Calculated properties

At the HSE06 (partly with r2SCAN force constants) + T-matrix and Boltzmann transport level, the point defect Alᵢ in magnesium oxide (1×10²⁰ cm⁻³ of defects in the +1 charge state, neglecting phonon-carrier scattering) (remark: the same calculation in r2SCAN missed its lab check on dopants that give free carriers; the defect's scattering is probably a little low) shows a 200 K lattice thermal conductivity of 40.9 W/(m K), a 400 K lattice thermal conductivity of 24.6 W/(m K) and a 600 K lattice thermal conductivity of 17.5 W/(m K).
At the HSE06 (partly with r2SCAN force constants) + T-matrix and Boltzmann transport level, the point defect F_C in 3C-silicon carbide (F4̄3m) (net charge +2, 1 unpaired e⁻, 1E20 defects/cc, free-carrier scattering omitted) (remark: the same calculation in r2SCAN missed its lab check on dopants that give free carriers; the defect's scattering is probably a little low; leaves out scattering by the defect's spin or reorientation; may not be converged in the phonon mesh; from a small supercell, whose images affect the defect strongly; rough, as an atom is too loosely held to be harmonic) shows a 200 K lattice thermal conductivity of 222 W/(m K), a 400 K lattice thermal conductivity of 157 W/(m K) and a 600 K lattice thermal conductivity of 120 W/(m K).
At the HSE06 (partly with r2SCAN force constants) + T-matrix and Boltzmann transport level, the point defect Mg_C in cubic diamond (carbon) (charge state 0, 2 unpaired spins, defect concentration 1e20 cm⁻³) (remark: the same calculation in r2SCAN missed its lab check; leaves out scattering by the defect's spin or reorientation; rough, as its spin state depends on the k-points; rough, as a distortion around the defect is nearly unstable) shows a 200 K lattice thermal conductivity of 405 W/(m K), a 400 K lattice thermal conductivity of 316 W/(m K) and a 600 K lattice thermal conductivity of 318 W/(m K).
According to PBEsol (partly with r2SCAN force constants) + T-matrix and Boltzmann transport, the point defect Cr_In in bixbyite indium oxide (C2 In site, q = 0, 3 unpaired spins, 1×10²⁰ defects/cm³) (remark: the same calculation in r2SCAN missed its lab check; leaves out scattering by the defect's spin or reorientation; sensitive to a small gap between the defect's levels) has a 200 K lattice thermal conductivity of 20.5 W/(m K), a 400 K lattice thermal conductivity of 8.90 W/(m K) and a 600 K lattice thermal conductivity of 5.95 W/(m K).
According to r2SCAN + T-matrix and Boltzmann transport, the point defect Cl_As in cubic boron arsenide (1×10²⁰ cm⁻³ of defects in the +2 charge state, neglecting phonon-carrier scattering) (remark: this method missed its lab check on dopants that give free carriers; rough, as an atom is too loosely held to be harmonic) has a 200 K lattice thermal conductivity of 89.4 W/(m K), a 400 K lattice thermal conductivity of 82.3 W/(m K) and a 600 K lattice thermal conductivity of 74.1 W/(m K).
At the PBEsol (partly with r2SCAN force constants) + T-matrix and Boltzmann transport level, the point defect As_O in wurtzite beryllium oxide (P6₃mc) (neutral defect, S = 1/2, concentration 1 × 10²⁰ cm⁻³, directionally averaged) (remark: the same calculation in r2SCAN missed its lab check; leaves out scattering by the defect's spin or reorientation; from a small supercell, whose images affect the defect strongly; rough, as an atom is too loosely held to be harmonic) shows a 200 K lattice thermal conductivity of 105 W/(m K), a 400 K lattice thermal conductivity of 95.9 W/(m K) and a 600 K lattice thermal conductivity of 76.4 W/(m K).
At the r2SCAN + T-matrix and Boltzmann transport level, the point defect W_Ge in zinc blende Ge₀.₅Si₀.₅ (ordered model, q = -2, n_def = 1×10²⁰ cm⁻³, without phonon-carrier scattering) (remark: this method missed its lab check on dopants that give free carriers; the real, disordered material conducts heat much less well) shows a 200 K lattice thermal conductivity of 57.6 W/(m K), a 400 K lattice thermal conductivity of 34.9 W/(m K) and a 600 K lattice thermal conductivity of 26.7 W/(m K).
At the r2SCAN + T-matrix and Boltzmann transport level, the point defect Alᵢ in rutile germanium dioxide (P4₂/mnm) (defects of charge +3 at 1×10²⁰ cm⁻³, no scattering by free electrons or holes, mean over crystal directions) (remark: this method missed its lab check on dopants that give free carriers; the defect's scattering is probably a little low) shows a 200 K lattice thermal conductivity of 44.8 W/(m K), a 400 K lattice thermal conductivity of 24.4 W/(m K) and a 600 K lattice thermal conductivity of 17.2 W/(m K).
According to r2SCAN + T-matrix and Boltzmann transport, interstitial Fe in α-Al2O3 (R-3c) (neutral, 2 unpaired electrons, 1e20 defects/cm³, averaged over directions) (remark: this method missed its lab check; leaves out scattering by the defect's spin or reorientation; may not be converged in the phonon mesh) has a 200 K lattice thermal conductivity of 39.7 W/(m K), a 400 K lattice thermal conductivity of 20.0 W/(m K) and a 600 K lattice thermal conductivity of 14.0 W/(m K).
At the HSE06 (partly with r2SCAN force constants) + T-matrix and Boltzmann transport level, Co on Ge's site in diamond-cubic Ge (Fd-3m) (neutral, 1 unpaired electron, 1e20 defects/cm³) (remark: the same calculation in r2SCAN missed its lab check; leaves out scattering by the defect's spin or reorientation; from a small supercell, whose images affect the defect strongly) shows a 200 K lattice thermal conductivity of 45.4 W/(m K), a 400 K lattice thermal conductivity of 27.4 W/(m K) and a 600 K lattice thermal conductivity of 19.9 W/(m K).
At the PBEsol (partly with r2SCAN force constants) + T-matrix and Boltzmann transport level, H on Sb's site in zinc-blende GaSb (F-43m) (neutral, H relaxed off the site, like an interstitial beside a vacancy, 1e20 defects/cm³) (remark: the same calculation in r2SCAN missed its lab check; from a small supercell, whose images affect the defect strongly; the host's gap nearly or wholly closes in this functional; rough, as an atom is too loosely held to be harmonic) shows a 200 K lattice thermal conductivity of 8.68 W/(m K), a 400 K lattice thermal conductivity of 5.83 W/(m K) and a 600 K lattice thermal conductivity of 4.46 W/(m K).
At the r2SCAN + T-matrix and Boltzmann transport level, interstitial N in diamond cubic Si (Fd-3m) (charge -1, no free-carrier scattering, 1e20 defects/cm³) (remark: this method missed its lab check on dopants that give free carriers; rough, as an atom is too loosely held to be harmonic; its structure depends on the supercell's size) shows a 200 K lattice thermal conductivity of 154 W/(m K), a 400 K lattice thermal conductivity of 75.9 W/(m K) and a 600 K lattice thermal conductivity of 51.4 W/(m K).
At the r2SCAN + T-matrix and Boltzmann transport level, the point defect Clᵢ in gallium nitride (defects of charge +1 at 1×10²⁰ cm⁻³, no scattering by free electrons or holes, mean over crystal directions) (remark: this method missed its lab check on dopants that give free carriers; the defect's scattering is probably a little low) shows a 200 K lattice thermal conductivity of 87.3 W/(m K), a 400 K lattice thermal conductivity of 59.0 W/(m K) and a 600 K lattice thermal conductivity of 46.4 W/(m K).
At the PBEsol (partly with r2SCAN force constants) + T-matrix and Boltzmann transport level, the point defect Clᵢ in gallium arsenide (1×10²⁰ cm⁻³ of defects in the +1 charge state, neglecting phonon-carrier scattering) (remark: the same calculation in r2SCAN missed its lab check on dopants that give free carriers; the defect's scattering is probably a little low; from a small supercell, whose images affect the defect strongly; rough, as an atom is too loosely held to be harmonic) shows a 200 K lattice thermal conductivity of 26.8 W/(m K), a 400 K lattice thermal conductivity of 15.3 W/(m K) and a 600 K lattice thermal conductivity of 10.8 W/(m K).
According to r2SCAN + T-matrix and Boltzmann transport, C on N's site in beta-Si3N4 (P63/m) (2c (on the threefold axis) N site, charge +1, C relaxed off the site, no free-carrier scattering, 1e20 defects/cm³, averaged over directions) (remark: this method missed its lab check on dopants that give free carriers; the defect's scattering is probably a little low; this method makes the pure crystal's conductivity far too high) has a 200 K lattice thermal conductivity of 229 W/(m K), a 400 K lattice thermal conductivity of 103 W/(m K) and a 600 K lattice thermal conductivity of 66.8 W/(m K).
According to PBEsol (partly with r2SCAN force constants) + T-matrix and Boltzmann transport, the point defect O_Sb in aluminum antimonide (off-centre O configuration, q = +1, n_def = 1 × 10^20 cm^-3, phonon–electron scattering omitted) (remark: the same calculation in r2SCAN missed its lab check on dopants that give free carriers; the defect's scattering is probably a little low) has a 200 K lattice thermal conductivity of 14.0 W/(m K), a 400 K lattice thermal conductivity of 8.95 W/(m K) and a 600 K lattice thermal conductivity of 6.80 W/(m K).